DFT results

Task: estimate the r2SCAN result for tetragonal Hf2Pd2Ag2InAl (#115).
Answer: field gradient Vzz (Pd) 2.76 ×10²¹ V/m², field gradient's asymmetry (Pd) 0.71, quadrupole coupling size (Pd) 44.1 MHz, highest NQR line (Pd) 12.2 MHz, field gradient Vzz (Ag) -1.43 ×10²¹ V/m² and field gradient's asymmetry (Ag) 0.98

Task: estimate the r2SCAN result for rhombohedral SrCaY2In4 (#166).
Answer: field gradient Vzz (Sr) -0.04 ×10²¹ V/m², field gradient's asymmetry (Sr) 0.00, quadrupole coupling size (Sr) 0.299 MHz, highest NQR line (Sr) 0.050 MHz, field gradient Vzz (Ca) 0.05 ×10²¹ V/m² and field gradient's asymmetry (Ca) 0.00

Task: estimate the r2SCAN+rVV10 result for monoclinic Rb2NaAsBr6 (#14).
Answer: field gradient Vzz (Rb) 1.47 ×10²¹ V/m², field gradient's asymmetry (Rb) 0.77, quadrupole coupling size (Rb) 4.76 MHz, highest NQR line (Rb) 2.60 MHz, field gradient Vzz (Na) -0.093 ×10²¹ V/m² and field gradient's asymmetry (Na) 0.72

Task: estimate the r2SCAN+rVV10 result for rhombohedral NaNpPo2 (#166).
Answer: field gradient Vzz (Na) -0.028 ×10²¹ V/m², field gradient's asymmetry (Na) 0.00, quadrupole coupling size (Na) 0.070 MHz, highest NQR line (Na) 0.035 MHz, field gradient Vzz (Po) 3.53 ×10²¹ V/m² and field gradient's asymmetry (Po) 0.00

Q: What does r2SCAN give for orthorhombic Sc6Ir5Ga (#71)?
A: The field gradient Vzz (Ga) is -1.18 ×10²¹ V/m², the field gradient's asymmetry (Ga) is 0.05, the quadrupole coupling size (Ga) is 4.87 MHz and the highest NQR line (Ga) is 2.44 MHz.

Q: What does r2SCAN+rVV10 give for antiperovskite Sr3SbN?
A: The field gradient Vzz (Sr) is -20.6 ×10²¹ V/m², the field gradient's asymmetry (Sr) is 0.00, the quadrupole coupling size (Sr) is 152 MHz, the highest NQR line (Sr) is 25.4 MHz, the field gradient Vzz (Sb) is 0.00 ×10²¹ V/m² and the field gradient Vzz (N) is 0.00 ×10²¹ V/m².

Task: estimate the r2SCAN+rVV10 result for LiTl2SbS4 (I-4).
Answer: field gradient Vzz (Li) 0.133 ×10²¹ V/m², field gradient's asymmetry (Li) 0.00, quadrupole coupling size (Li) 0.128 MHz, highest NQR line (Li) 0.064 MHz, field gradient Vzz (Sb) 2.35 ×10²¹ V/m² and field gradient's asymmetry (Sb) 0.00

Q: What does r2SCAN+rVV10 give for monoclinic Y2I2Cl (#12)?
A: The field gradient Vzz (Cl) is -1.54 ×10²¹ V/m², the field gradient's asymmetry (Cl) is 0.59, the quadrupole coupling size (Cl) is 3.04 MHz and the highest NQR line (Cl) is 1.61 MHz.

Task: estimate the r2SCAN+rVV10 result for TlGdSe2 (R-3m).
Answer: field gradient Vzz (Tl) -5.79 ×10²¹ V/m², field gradient's asymmetry (Tl) 0.00, field gradient Vzz (Gd) 2.22 ×10²¹ V/m², field gradient's asymmetry (Gd) 0.06, quadrupole coupling size (Gd) 68.0 MHz and highest NQR line (Gd) 34.0 MHz

Task: estimate the r2SCAN result for tetragonal Ti2RuIn (#123).
Answer: field gradient Vzz (Ti) 0.90 ×10²¹ V/m², field gradient's asymmetry (Ti) 0.00, quadrupole coupling size (Ti) 5.38 MHz, highest NQR line (Ti) 1.15 MHz, field gradient Vzz (Ru) 6.55 ×10²¹ V/m² and field gradient's asymmetry (Ru) 0.00

Q: What does r2SCAN give for orthorhombic GaCr2Ti2S8 (#44)?
A: The field gradient Vzz (Ga) is -1.70 ×10²¹ V/m², the field gradient's asymmetry (Ga) is 0.41, the quadrupole coupling size (Ga) is 7.05 MHz, the highest NQR line (Ga) is 3.62 MHz, the field gradient Vzz (Cr) is -1.03 ×10²¹ V/m² and the field gradient's asymmetry (Cr) is 0.02.

Q: What does r2SCAN+rVV10 give for triclinic C15H11Cl2NO2 (#2)?
A: The field gradient Vzz (N) is -5.82 ×10²¹ V/m², the field gradient's asymmetry (N) is 0.72, the quadrupole coupling size (N) is 2.87 MHz and the highest NQR line (N) is 2.67 MHz.

Task: estimate the r2SCAN result for Ca5FePb3 (P63/mcm).
Answer: field gradient Vzz (Fe) 8.47 ×10²¹ V/m², field gradient's asymmetry (Fe) 0.07, field gradient Vzz (Pb) -43.0 ×10²¹ V/m² and field gradient's asymmetry (Pb) 0.28

Task: estimate the r2SCAN result for hexagonal CaEuPd4Tl2 (#187).
Answer: field gradient Vzz (Ca) -1.46 ×10²¹ V/m², field gradient's asymmetry (Ca) 0.00, quadrupole coupling size (Ca) 1.44 MHz, highest NQR line (Ca) 0.309 MHz, field gradient Vzz (Eu) -7.04 ×10²¹ V/m² and field gradient's asymmetry (Eu) 0.00

Task: estimate the r2SCAN+rVV10 result for monoclinic ZrSe2S (#11).
Answer: field gradient Vzz (Zr) 0.86 ×10²¹ V/m², field gradient's asymmetry (Zr) 0.03, quadrupole coupling size (Zr) 3.65 MHz, highest NQR line (Zr) 1.10 MHz, field gradient Vzz (S) 20.7 ×10²¹ V/m² and field gradient's asymmetry (S) 0.10

Task: estimate the r2SCAN result for Rb2PtH6 (Fm-3m).
Answer: field gradient Vzz (Rb) 0.00 ×10²¹ V/m², field gradient Vzz (Pt) 0.00 ×10²¹ V/m², field gradient Vzz (H) 1.29 ×10²¹ V/m², field gradient's asymmetry (H) 0.00, quadrupole coupling size (H) 0.089 MHz and highest NQR line (H) 0.067 MHz

Q: What does r2SCAN give for cubic Ba4GaNb3O12 (#229)?
A: The field gradient Vzz (Ba) is -3.05 ×10²¹ V/m², the field gradient's asymmetry (Ba) is 0.00, the quadrupole coupling size (Ba) is 17.4 MHz, the highest NQR line (Ba) is 8.69 MHz, the field gradient Vzz (Ga) is 0.00 ×10²¹ V/m² and the field gradient Vzz (Nb) is 1.07 ×10²¹ V/m².

Q: What does r2SCAN+rVV10 give for orthorhombic potassium tetrachlorogallate (#52)?
A: The field gradient Vzz (K) is 0.44 ×10²¹ V/m², the field gradient's asymmetry (K) is 0.86, the quadrupole coupling size (K) is 0.647 MHz, the highest NQR line (K) is 0.361 MHz, the field gradient Vzz (Ga) is -1.40 ×10²¹ V/m² and the field gradient's asymmetry (Ga) is 0.50.

Q: What does r2SCAN give for tetragonal TaNb4Zn (#123)?
A: The field gradient Vzz (Ta) is 1.94 ×10²¹ V/m², the field gradient's asymmetry (Ta) is 0.00, the quadrupole coupling size (Ta) is 149 MHz, the highest NQR line (Ta) is 31.8 MHz, the field gradient Vzz (Zn) is -1.17 ×10²¹ V/m² and the field gradient's asymmetry (Zn) is 0.00.

Task: estimate the r2SCAN result for tetragonal LaRhPO (#129).
Answer: field gradient Vzz (La) 3.87 ×10²¹ V/m², field gradient's asymmetry (La) 0.00, quadrupole coupling size (La) 19.3 MHz, highest NQR line (La) 4.13 MHz, field gradient Vzz (Rh) 0.84 ×10²¹ V/m² and field gradient's asymmetry (Rh) 0.00

Task: estimate the r2SCAN+rVV10 result for triclinic C6H10N4O8S2Zn (#2).
Answer: field gradient Vzz (Zn) 3.88 ×10²¹ V/m², field gradient's asymmetry (Zn) 0.86, quadrupole coupling size (Zn) 11.5 MHz, highest NQR line (Zn) 3.10 MHz, field gradient Vzz (S) 0.89 ×10²¹ V/m² and field gradient's asymmetry (S) 0.57

Task: estimate the r2SCAN result for Ti3RhPd2 (Pmmm).
Answer: field gradient Vzz (Rh) -4.42 ×10²¹ V/m², field gradient's asymmetry (Rh) 0.65, field gradient Vzz (Pd) -2.82 ×10²¹ V/m², field gradient's asymmetry (Pd) 0.41, quadrupole coupling size (Pd) 45.0 MHz and highest NQR line (Pd) 13.1 MHz

Q: What does r2SCAN give for tetragonal TiRu4Sn3 (#139)?
A: The field gradient Vzz (Ti) is -0.06 ×10²¹ V/m², the field gradient's asymmetry (Ti) is 0.00, the quadrupole coupling size (Ti) is 0.334 MHz, the highest NQR line (Ti) is 0.072 MHz, the field gradient Vzz (Ru) is 0.95 ×10²¹ V/m² and the field gradient's asymmetry (Ru) is 0.23.

Task: estimate the r2SCAN result for YNb2O6 (C2/m).
Answer: field gradient Vzz (Y) 11.2 ×10²¹ V/m², field gradient's asymmetry (Y) 0.54, field gradient Vzz (Nb) 6.23 ×10²¹ V/m², field gradient's asymmetry (Nb) 0.35, quadrupole coupling size (Nb) 48.2 MHz and highest NQR line (Nb) 7.95 MHz

Task: estimate the r2SCAN+rVV10 result for orthorhombic Na3SrEu2BiSb2 (#38).
Answer: field gradient Vzz (Sr) 5.07 ×10²¹ V/m², field gradient's asymmetry (Sr) 0.21, quadrupole coupling size (Sr) 37.4 MHz, highest NQR line (Sr) 6.20 MHz, field gradient Vzz (Eu) 10.7 ×10²¹ V/m² and field gradient's asymmetry (Eu) 0.05

Q: What does r2SCAN give for tetragonal Ca4Co3In16 (#123)?
A: The field gradient Vzz (Ca) is -0.66 ×10²¹ V/m², the field gradient's asymmetry (Ca) is 0.37, the quadrupole coupling size (Ca) is 0.651 MHz and the highest NQR line (Ca) is 0.138 MHz.

Q: What does r2SCAN give for hexagonal Zr4GeC2Bi (#187)?
A: The field gradient Vzz (Ge) is -21.1 ×10²¹ V/m², the field gradient's asymmetry (Ge) is 0.00, the quadrupole coupling size (Ge) is 100 MHz, the highest NQR line (Ge) is 16.7 MHz, the field gradient Vzz (C) is 0.15 ×10²¹ V/m² and the field gradient's asymmetry (C) is 0.00.

Task: estimate the r2SCAN result for Cs4Rb3AgF8 (C2/m).
Answer: field gradient Vzz (Ag) 7.52 ×10²¹ V/m² and field gradient's asymmetry (Ag) 0.17

Q: What does r2SCAN+U+rVV10 give for trigonal NiHfCl6 (#163)?
A: The field gradient Vzz (Ni) is -0.23 ×10²¹ V/m², the field gradient's asymmetry (Ni) is 0.00, the quadrupole coupling size (Ni) is 0.917 MHz, the highest NQR line (Ni) is 0.459 MHz, the field gradient Vzz (Hf) is 2.21 ×10²¹ V/m² and the field gradient's asymmetry (Hf) is 0.00.

Q: What does r2SCAN+rVV10 give for monoclinic BiAtBr4 (#15)?
A: The field gradient Vzz (Bi) is 7.38 ×10²¹ V/m², the field gradient's asymmetry (Bi) is 0.07, the quadrupole coupling size (Bi) is 75.3 MHz, the highest NQR line (Bi) is 12.6 MHz, the field gradient Vzz (At) is 373 ×10²¹ V/m² and the field gradient's asymmetry (At) is 0.01.

Q: What does r2SCAN+U give for Mn2O3(OH) (Pmc21)?
A: The field gradient Vzz (H) is 2.96 ×10²¹ V/m², the field gradient's asymmetry (H) is 0.04, the quadrupole coupling size (H) is 0.204 MHz and the highest NQR line (H) is 0.155 MHz.

Q: What does r2SCAN+rVV10 give for monoclinic Tl2PbHfSe4 (#15)?
A: The field gradient Vzz (Tl) is 5.70 ×10²¹ V/m², the field gradient's asymmetry (Tl) is 0.97, the field gradient Vzz (Pb) is 3.50 ×10²¹ V/m², the field gradient's asymmetry (Pb) is 0.78, the field gradient Vzz (Hf) is 1.48 ×10²¹ V/m² and the field gradient's asymmetry (Hf) is 0.97.